Relaxed structures from a DFT study of one impact of a neutral 50 eV Ar atom on β-Si3N4(0001) with 6.0 NH2 and 6.0 NH per nm², after 4.0 exchanges per nm² of NH2 for F; incident along the normal, aimed at a point 0.1 Å from the highest Si atom, on a line that passes 0.54 Å from H 0.8 Å above the top and 0.95 Å from N at the top

They can include metastable forms, forms that only their symmetry keeps from distorting, and reference structures, such as a clean host or a free molecule. Many lattices were held, and may come from another functional. Learned potentials proposed many of the starting structures, and made any amorphous part.

A slab after an impact (6 F, 31 H, 63 N and 45 Si atoms), relaxed in r2SCAN with the first 60 atoms held:
145
Lattice="-6.5791 11.3953 0 -6.5791 -11.3953 0 0 0 23.3" pbc="T T F"
H -6.299 -6.236 2
H -8.83 -2.822 2
H -4.608 -2.337 2
H -2.251 0.976 2
H -6.299 1.361 2
H -11.187 1.461 2
H -8.83 4.775 2
H -4.608 5.26 2
H -6.299 8.957 2
H -7.236 -8.669 2.36
H -8.612 -5.731 2.36
H -3.89 -4.592 2.359
H -2.033 -1.933 2.36
H -7.236 -1.072 2.36
H -10.469 -0.794 2.359
H -8.612 1.866 2.36
H -3.89 3.005 2.359
H -7.236 6.525 2.36
N -6.782 -9.003 3.197
N -4.386 -7.597 3.197
Si -5.427 -6.218 3.197
N -8.549 -5.171 3.197
N -4.406 -4.818 3.197
Si -9.251 -3.586 3.197
Si -5.059 -1.591 3.197
N -6.782 -1.406 3.197
N -1.97 -1.372 3.197
N -10.985 -1.02 3.197
N -4.386 0 3.197
Si -2.672 0.213 3.197
Si -5.427 1.379 3.197
Si -11.638 2.207 3.197
N -8.549 2.426 3.197
N -4.406 2.779 3.197
Si -9.251 4.011 3.197
Si -5.059 6.006 3.197
N -6.782 6.191 3.197
N -4.386 7.597 3.197
Si -5.427 8.975 3.197
Si -7.731 -8.975 4.649
N -6.376 -6.19 4.649
Si -8.099 -6.006 4.649
Si -3.907 -4.011 4.649
N -2.193 -3.798 4.649
N -8.752 -2.778 4.649
N -4.609 -2.426 4.649
Si -1.52 -2.207 4.649
Si -7.731 -1.378 4.649
Si -10.487 -0.213 4.649
N -8.772 0 4.649
N -2.173 1.02 4.649
N -11.188 1.372 4.649
N -6.376 1.406 4.649
Si -8.099 1.591 4.649
Si -3.908 3.586 4.649
N -2.193 3.798 4.649
N -8.752 4.818 4.649
N -4.609 5.171 4.649
Si -7.731 6.218 4.649
N -6.376 9.003 4.649
N -6.775 -9.034 6.082
Si -5.41 -6.2 6.106
N -8.52 -5.179 6.131
N -4.393 -4.794 6.11
N -10.978 -3.772 6.145
Si -9.245 -3.593 6.144
Si -5.074 -1.596 6.098
N -6.815 -1.451 6.126
N -2.031 -1.402 6.069
N -10.972 -0.985 6.116
N -4.409 0.003 6.113
Si -2.691 0.196 6.09
Si -5.428 1.394 6.097
Si -11.63 2.239 6.073
N -8.529 2.415 6.109
N -4.425 2.801 6.092
N -10.947 3.821 6.096
Si -9.228 4.008 6.102
Si -5.061 6.023 6.065
N -6.782 6.187 6.096
Si -5.435 9.02 6.108
Si -7.724 -9.054 7.535
Si -8.055 -6.116 7.539
N -4.56 -2.397 7.54
Si -1.578 -2.21 7.531
N -2.174 0.964 7.549
N -11.126 1.461 7.517
Si -3.9 3.614 7.537
N -2.179 3.701 7.535
N -4.502 5.231 7.469
N -6.446 9.147 7.505
N -6.335 -6.229 7.575
Si -3.875 -3.995 7.568
Si -7.75 -1.42 7.606
Si -10.479 -0.13 7.552
N -6.354 1.415 7.558
Si -8.069 1.592 7.579
N -8.729 4.813 7.554
Si -7.649 6.17 7.607
N -8.829 -2.798 7.651
N -8.757 -0.002 7.68
N -8.72 7.558 7.688
Si -4.772 6.271 8.844
N -6.702 -9.03 8.921
N -4.433 -4.819 8.944
N -2.097 -1.361 8.91
N -6.525 6.078 8.943
N -6.701 -1.452 8.957
Si -5.01 -1.549 8.978
N -11.141 -0.826 8.955
Si -2.683 0.227 9.033
Si -5.411 1.415 8.995
Si -11.588 2.264 8.959
N -8.539 2.485 8.961
N -4.436 2.813 8.96
Si -9.235 4.026 8.994
Si -5.655 9.293 9.004
Si -5.398 -6.206 9.05
N -8.421 -5.554 9.114
N -10.927 3.825 9.126
Si -9.591 -3.3 9.151
N -4.395 0.046 9.153
N -4.698 7.958 9.183
N -9.643 -4.977 9.498
H -7.128 -8.516 9.693
H -3.716 2.822 9.688
H -8.067 -6.191 9.825
H -3.992 -4.521 9.81
H -2.106 -1.917 9.758
H -7.159 -1.199 9.829
H -10.754 -0.492 9.831
H -8.513 1.955 9.828
H -6.935 6.51 9.773
F -8.967 -2.378 10.299
F -4.525 -2.356 10.28
F -6.355 1.414 10.29
F -11.12 1.488 10.291
F -8.763 4.851 10.282
F -6.569 9.388 10.313
N -2.232 1.095 10.448
N -6.221 -6.298 10.571
H -1.25 1.107 10.704
H -6.65 -5.451 10.93
H -5.641 -6.724 11.288
H -2.8 0.861 11.259

A slab after an impact (6 F, 31 H, 63 N and 45 Si atoms), relaxed in r2SCAN with the first 60 atoms held:
145
Lattice="-6.5791 11.3953 0 -6.5791 -11.3953 0 0 0 23.3" pbc="T T F"
H -6.299 -6.236 2
H -8.83 -2.822 2
H -4.608 -2.337 2
H -2.251 0.976 2
H -6.299 1.361 2
H -11.187 1.461 2
H -8.83 4.775 2
H -4.608 5.26 2
H -6.299 8.957 2
H -7.236 -8.669 2.36
H -8.612 -5.731 2.36
H -3.89 -4.592 2.359
H -2.033 -1.933 2.36
H -7.236 -1.072 2.36
H -10.469 -0.794 2.359
H -8.612 1.866 2.36
H -3.89 3.005 2.359
H -7.236 6.525 2.36
N -6.782 -9.003 3.197
N -4.386 -7.597 3.197
Si -5.427 -6.218 3.197
N -8.549 -5.171 3.197
N -4.406 -4.818 3.197
Si -9.251 -3.586 3.197
Si -5.059 -1.591 3.197
N -6.782 -1.406 3.197
N -1.97 -1.372 3.197
N -10.985 -1.02 3.197
N -4.386 0 3.197
Si -2.672 0.213 3.197
Si -5.427 1.379 3.197
Si -11.638 2.207 3.197
N -8.549 2.426 3.197
N -4.406 2.779 3.197
Si -9.251 4.011 3.197
Si -5.059 6.006 3.197
N -6.782 6.191 3.197
N -4.386 7.597 3.197
Si -5.427 8.975 3.197
Si -7.731 -8.975 4.649
N -6.376 -6.19 4.649
Si -8.099 -6.006 4.649
Si -3.907 -4.011 4.649
N -2.193 -3.798 4.649
N -8.752 -2.778 4.649
N -4.609 -2.426 4.649
Si -1.52 -2.207 4.649
Si -7.731 -1.378 4.649
Si -10.487 -0.213 4.649
N -8.772 0 4.649
N -2.173 1.02 4.649
N -11.188 1.372 4.649
N -6.376 1.406 4.649
Si -8.099 1.591 4.649
Si -3.908 3.586 4.649
N -2.193 3.798 4.649
N -8.752 4.818 4.649
N -4.609 5.171 4.649
Si -7.731 6.218 4.649
N -6.376 9.003 4.649
N -6.775 -9.033 6.082
Si -5.41 -6.2 6.106
N -8.518 -5.179 6.131
N -4.393 -4.794 6.11
N -10.977 -3.772 6.145
Si -9.245 -3.593 6.144
Si -5.075 -1.596 6.097
N -6.815 -1.451 6.126
N -2.032 -1.402 6.069
N -10.971 -0.984 6.117
N -4.408 0.003 6.113
Si -2.69 0.196 6.09
Si -5.428 1.394 6.097
Si -11.63 2.239 6.074
N -8.528 2.415 6.109
N -4.425 2.8 6.092
N -10.946 3.821 6.094
Si -9.227 4.008 6.102
Si -5.061 6.023 6.065
N -6.782 6.186 6.097
Si -5.434 9.02 6.108
Si -7.724 -9.052 7.535
Si -8.053 -6.116 7.54
N -4.56 -2.396 7.54
Si -1.577 -2.208 7.531
N -2.171 0.964 7.549
N -11.127 1.459 7.517
Si -3.9 3.615 7.537
N -2.179 3.703 7.536
N -4.503 5.232 7.469
N -6.445 9.15 7.506
N -6.333 -6.232 7.575
Si -3.874 -3.994 7.567
Si -7.75 -1.421 7.606
Si -10.479 -0.13 7.553
N -6.355 1.413 7.558
Si -8.07 1.592 7.579
N -8.729 4.814 7.555
Si -7.649 6.172 7.607
N -8.829 -2.798 7.651
N -8.756 -0.003 7.682
N -8.719 7.56 7.688
Si -4.771 6.272 8.845
N -6.704 -9.027 8.924
N -4.434 -4.816 8.945
N -2.097 -1.36 8.911
N -6.525 6.081 8.942
Si -5.394 -6.205 9.049
N -6.7 -1.451 8.957
Si -5.01 -1.547 8.975
N -11.143 -0.823 8.957
Si -2.683 0.229 9.033
Si -5.412 1.415 8.995
Si -11.589 2.262 8.96
N -8.539 2.486 8.961
N -4.439 2.813 8.958
Si -9.235 4.026 8.995
Si -5.655 9.293 9.007
N -8.418 -5.547 9.11
Si -9.59 -3.303 9.15
N -10.928 3.824 9.124
N -4.395 0.046 9.152
N -4.696 7.959 9.184
N -9.642 -4.978 9.497
H -7.118 -8.483 9.681
H -3.732 2.836 9.696
H -8.035 -6.151 9.836
H -4.022 -4.493 9.815
H -2.124 -1.922 9.756
H -7.16 -1.21 9.831
H -10.719 -0.525 9.829
H -8.509 1.957 9.828
H -6.934 6.52 9.769
F -8.967 -2.383 10.302
F -4.524 -2.353 10.278
F -6.353 1.417 10.292
F -11.121 1.49 10.292
F -8.762 4.853 10.281
F -6.569 9.385 10.314
N -2.235 1.097 10.448
N -6.218 -6.293 10.571
H -1.252 1.122 10.697
H -6.597 -5.434 10.957
H -5.658 -6.768 11.274
H -2.796 0.854 11.26
